Simulation summary

SrAg2Si2 [I4/mmm], ε_biax = +2% in the (001) plane / PBEsol / strain along the (001) plane normal: -1.742 %
HfZrN2 [P4/mmm], ε_biax = +0.8% in the (001) plane / PBEsol / strain along the (001) plane normal: -0.348 %
L10 TiGa, ε_biax = -1.2% in the (001) plane / PBEsol (remark: doubtful) / strain along the (001) plane normal: 1.097 %
WGeSi [I4mm], ε_biax = +1% in the (001) plane / PBE / strain along the (001) plane normal: -0.407 %
MgZnO2 [P-4m2], +1.2% biaxial strain in the (001) plane / PBE / strain along the (001) plane normal: -1.855 %
Ta2W2Mo [I4mm], ε_biax = +3% in the (001) plane / PBE / strain along the (001) plane normal: -2.250 %
Sn2Ge5Si [I-42m], +2% biaxial strain in the (001) plane / PBEsol / strain along the (001) plane normal: -1.721 %
Na2TaNbO6 [P4/mmm], -1.5% biaxial strain in the (001) plane / PBEsol / strain along the (001) plane normal: 0.503 %
PtPd2NiSi4 [P4mm], ε_biax = -1.2% in the (001) plane / PBEsol / strain along the (001) plane normal: 0.916 %
alpha-SnO, ε_biax = +1.6% in the (001) plane / PBE+D3(BJ) / strain along the (001) plane normal: -1.130 %
LaPd2Si2 [I4/mmm], ε_biax = +0.75% in the (001) plane / PBE / strain along the (001) plane normal: -0.754 %
Ba2PbSnO6 [P4/mmm], -1.5% biaxial strain in the (001) plane / PBEsol / strain along the (001) plane normal: 0.862 %
CoNi2Ge6 [I4/mmm], ε_biax = -0.5% in the (001) plane / PBE / strain along the (001) plane normal: 0.602 %
LaBiAl2O6 [I-42m], +3.6% biaxial strain in the (001) plane / r2SCAN / strain along the (001) plane normal: -2.733 %
CsSn2Cl5 [I4/mcm], ε_biax = +1% in the (001) plane / PBE / strain along the (001) plane normal: -0.745 %
GaAl7As8 [P-4m2], ε_biax = +2% in the (001) plane / r2SCAN / strain along the (001) plane normal: -1.923 %